harmonic transition-state theory on r2SCAN+rVV10//rev-vdW-DF2 run on cyclo[C(CH3)(O)CHCHCHCH]* + O* → cyclo[C(CH3)(O)CHCCHCH]* + OH* on Rh(100) (remark: the same calculation in rev-vdW-DF2 missed its lab check on barriers) finished: log10 of the site-normalized forward rate constant in s⁻¹ at unit coverages, 200 °C = -2.2, log10 of the site-normalized forward rate constant in s⁻¹ at unit coverages, 300 °C = 0.4, log10 of the site-normalized forward rate constant in s⁻¹ at unit coverages, 400 °C = 2.2, log10 of the reverse rate constant in s⁻¹ at 300 °C, per site at unit coverages = 3.9
harmonic transition-state theory on rev-vdW-DF2 run on C–SiH3 bond scission in cyclo[C(CH3)(SiH3)CHCHCHCH]* giving (MeCp)* + SiH3* on Si-terminated ZrSi2(021) (lattice axes c < a < b) (remark: this method missed its lab check on barriers) finished: base-10 logarithm of the forward reaction rate constant in s⁻¹ at 200 °C = 7.6, base-10 logarithm of the forward reaction rate constant in s⁻¹ at 300 °C = 8.6, base-10 logarithm of the forward reaction rate constant in s⁻¹ at 400 °C = 9.3, log10 of the reverse rate constant in s⁻¹ at 300 °C, per site at unit coverages = -2.0, log10 of the reaction probability per gas-surface collision at 300 °C = -0.1
harmonic transition-state theory on r2SCAN+rVV10//rev-vdW-DF2 run on decomposition of surface-bound SiH2Cl2 to surface-bound SiH2Cl and Cl on Si-terminated PtSi(011) (b < a < c) bearing an Si precoverage of 15.8 per nm², 1.58 nm² of surface per periodic cell (remark: the same calculation in rev-vdW-DF2 missed its lab check on clean surfaces' barriers; the search may have missed a lower arrangement of the layer) finished: base-10 logarithm of the forward reaction rate constant in s⁻¹ at 200 °C = 5.7, base-10 logarithm of the forward reaction rate constant in s⁻¹ at 300 °C = 6.8, base-10 logarithm of the forward reaction rate constant in s⁻¹ at 400 °C = 7.5, log10 of the reaction probability per gas-surface collision at 300 °C = -5.5
harmonic transition-state theory on optB88-vdW//rev-vdW-DF2 run on CHCHCHC* dissociating to CHCHCC* + H* on Al/Cu-terminated η2-CuAl(001) (b < c < a) (remark: the same calculation in rev-vdW-DF2 missed its lab check on barriers) finished: base-10 logarithm of the forward reaction rate constant in s⁻¹ at 200 °C = -4.8, base-10 logarithm of the forward reaction rate constant in s⁻¹ at 300 °C = -1.8, base-10 logarithm of the forward reaction rate constant in s⁻¹ at 400 °C = 0.4, log10 of the reverse rate constant in s⁻¹ at 300 °C, per site at unit coverages = 1.4
harmonic transition-state theory on r2SCAN+rVV10//rev-vdW-DF2 run on reaction Ti(CH3CH(CH3)O)4* → Ti(CH3CH(CH3)O)3(CH3C(CH3)O)* + H* on Si-terminated C54-TiSi2(111) precovered with 8.8 Si per nm², 1.82 nm² of surface per periodic cell (remark: the same calculation in rev-vdW-DF2 missed its lab check on clean surfaces' barriers; the barrier may be too high, as the path starts above the reactants' lowest state; the search may have missed a lower arrangement of the layer; may be too fast, as any rise to the separated fragments isn't counted) finished: base-10 logarithm of the forward reaction rate constant in s⁻¹ at 200 °C = -3.4, base-10 logarithm of the forward reaction rate constant in s⁻¹ at 300 °C = -0.5, base-10 logarithm of the forward reaction rate constant in s⁻¹ at 400 °C = 1.5, log10 of the reaction probability per gas-surface collision at 300 °C = -4.6
harmonic transition-state theory on rev-vdW-DF2 run on reaction OH* → H* + O* on Al/Rh-terminated RhAl(110) precovered with 5.9 Al(CH3) per nm², 1.01 nm² of surface per periodic cell (remark: this method missed its lab check on clean surfaces' barriers; the surface itself rearranges; the layer rearranges into a higher form than its reference, and a lower one may exist; only an estimate, as no saddle converged) finished: base-10 logarithm of the forward reaction rate constant in s⁻¹ at 200 °C = -3.1, base-10 logarithm of the forward reaction rate constant in s⁻¹ at 300 °C = -0.3, base-10 logarithm of the forward reaction rate constant in s⁻¹ at 400 °C = 1.6
harmonic transition-state theory on RPBE//rev-vdW-DF2 run on the reaction cyclo[CCHCHCHCHCH]* → CHCHCHCHCHC* on Al/Ru-terminated RuAl(110) finished: base-10 logarithm of the forward reaction rate constant in s⁻¹ at 200 °C = 7.6, base-10 logarithm of the forward reaction rate constant in s⁻¹ at 300 °C = 8.6, base-10 logarithm of the forward reaction rate constant in s⁻¹ at 400 °C = 9.3, log10 of the reverse rate coefficient in s⁻¹ at 300 °C = 6.5
harmonic transition-state theory on optB88-vdW//rev-vdW-DF2 run on dissociation of adsorbed MoF6 into adsorbed MoF5 and F on Si-precovered Mo(321) (5.4 Si atoms per nm²), 1.11 nm² of surface per periodic cell (remark: the same calculation in rev-vdW-DF2 missed its lab check on clean surfaces' barriers; may be too fast, as any rise to the separated fragments isn't counted; further bonds break past the saddle) finished: base-10 logarithm of the forward reaction rate constant in s⁻¹ at 200 °C = 8.6, base-10 logarithm of the forward reaction rate constant in s⁻¹ at 300 °C = 9.3, base-10 logarithm of the forward reaction rate constant in s⁻¹ at 400 °C = 9.8, log10 of the reaction probability per gas-surface collision at 300 °C = 0.0
harmonic transition-state theory on rev-vdW-DF2 run on reaction Ni(Me-amd)2* → Ni(CH3NC(CH3)NCH2)(Me-amd)* + H* on Ni/Si-terminated NiSi(111) precovered with 3.9 I per nm², 1.54 nm² cell, Me-amd: N,N'-dimethylacetamidinate (remark: this method missed its lab check on clean surfaces' barriers; the surface itself rearranges; the layer rearranges into a higher form than its reference, and a lower one may exist; an adsorbed state may be short-lived; it may split as it lands; the barrier may be far too high, as the path may not begin at the reactant's lowest pose; may be too fast, as any rise to the separated fragments isn't counted) finished: base-10 logarithm of the forward reaction rate constant in s⁻¹ at 200 °C = 0.0, base-10 logarithm of the forward reaction rate constant in s⁻¹ at 300 °C = 2.2, base-10 logarithm of the forward reaction rate constant in s⁻¹ at 400 °C = 3.7
harmonic transition-state theory on RPBE//rev-vdW-DF2 run on CoH(PF3)4* dissociation to CoH(PF3)3* and PF3* on the Si-terminated CoSi2(111) surface at a precoverage of 6.1 Co nm⁻², 1.49 nm² of surface per periodic cell (remark: an adsorbed state may be short-lived; the program warned about an electronic state; no saddle, as the path falls straight to the products; may be too fast, as any rise to the separated fragments isn't counted; further bonds break past the saddle; the reactant is unbound in this method, so this means little) finished: base-10 logarithm of the forward reaction rate constant in s⁻¹ at 200 °C = 1.5, base-10 logarithm of the forward reaction rate constant in s⁻¹ at 300 °C = 3.1, base-10 logarithm of the forward reaction rate constant in s⁻¹ at 400 °C = 4.2
harmonic transition-state theory on r2SCAN+rVV10//rev-vdW-DF2 run on *HCHO → *HCO + *H on CO*-precovered Ru(0001), 9.8 CO* nm⁻², 1.02 nm² of surface per periodic cell (remark: the same calculation in rev-vdW-DF2 missed its lab check on clean surfaces' barriers) finished: base-10 logarithm of the forward reaction rate constant in s⁻¹ at 200 °C = 10.0, base-10 logarithm of the forward reaction rate constant in s⁻¹ at 300 °C = 10.4, base-10 logarithm of the forward reaction rate constant in s⁻¹ at 400 °C = 10.7, log10 of the reverse rate constant in s⁻¹ at 300 °C, per site at unit coverages = 6.4
harmonic transition-state theory on rev-vdW-DF2 run on reaction Ni(CH2CHCH2)(Cp)* → Ni(CH2CHCH)(Cp)* + H* on Si-terminated NiSi2(111) precovered with 5.2 H per nm², 1.15 nm² of surface per periodic cell (remark: this method missed its lab check on clean surfaces' barriers; may be too fast, as any rise to the separated fragments isn't counted) finished: base-10 logarithm of the forward reaction rate constant in s⁻¹ at 200 °C = 2.2, base-10 logarithm of the forward reaction rate constant in s⁻¹ at 300 °C = 4.2, base-10 logarithm of the forward reaction rate constant in s⁻¹ at 400 °C = 5.6, log10 of the reactive sticking coefficient at 300 °C, neglecting site blocking by the layer = -1.2
harmonic transition-state theory on optB88-vdW//rev-vdW-DF2 run on reaction Ir(acac)(CO)2* + H* → Ir(CO)2* + Hacac* on Ir(100), Hacac: acetylacetone (enol), acac: acetylacetonate (remark: the same calculation in rev-vdW-DF2 missed its lab check on barriers; the saddle is only one stage's, and another may be higher; DFT didn't follow the whole path) finished: log10 of the site-normalized forward rate constant in s⁻¹ at unit coverages, 200 °C = 3.8, log10 of the site-normalized forward rate constant in s⁻¹ at unit coverages, 300 °C = 5.5, log10 of the site-normalized forward rate constant in s⁻¹ at unit coverages, 400 °C = 6.7, log10 of the reverse rate constant in s⁻¹ at 300 °C, per site at unit coverages = 3.1
harmonic transition-state theory on r2SCAN+rVV10//rev-vdW-DF2 run on SiCl3CH3(ads) → CH3(ads) + SiCl3(ads) on Mo/Si-terminated t-MoSi2(110) (remark: the same calculation in rev-vdW-DF2 missed its lab check on barriers; DFT didn't follow the whole path) finished: base-10 logarithm of the forward reaction rate constant in s⁻¹ at 200 °C = -4.5, base-10 logarithm of the forward reaction rate constant in s⁻¹ at 300 °C = -1.4, base-10 logarithm of the forward reaction rate constant in s⁻¹ at 400 °C = 0.7, log10 of the reverse rate constant in s⁻¹ at 300 °C, per site at unit coverages = 3.4, log10 of the reaction probability per gas-surface collision at 300 °C = -4.9
harmonic transition-state theory on RPBE//rev-vdW-DF2 run on reaction Hf(N(CH3)2)(NH2)(Cp)* → Hf(HN(CH3)2)Cp(NH)* on Hf/N-terminated HfN(100) finished: base-10 logarithm of the forward reaction rate constant in s⁻¹ at 200 °C = -4.6, base-10 logarithm of the forward reaction rate constant in s⁻¹ at 300 °C = -1.5, base-10 logarithm of the forward reaction rate constant in s⁻¹ at 400 °C = 0.8, log10 of the reverse rate coefficient in s⁻¹ at 300 °C = 7.6
harmonic transition-state theory on r2SCAN+rVV10//rev-vdW-DF2 run on elimination of one N(CH3)2 ligand from surface-bound Al(N(CH3)2)2(cyclopentadienyl), leaving Al(N(CH3)2)(cyclopentadienyl)* and N(CH3)2* on the Al-terminated (100) face of NiAl (remark: the same calculation in rev-vdW-DF2 missed its lab check on barriers; an adsorbate's ring lies on the surface, and has nearly left its metal) finished: base-10 logarithm of the forward reaction rate constant in s⁻¹ at 200 °C = 4.6, base-10 logarithm of the forward reaction rate constant in s⁻¹ at 300 °C = 6.1, base-10 logarithm of the forward reaction rate constant in s⁻¹ at 400 °C = 7.3, log10 of the reverse rate constant in s⁻¹ at 300 °C, per site at unit coverages = 4.0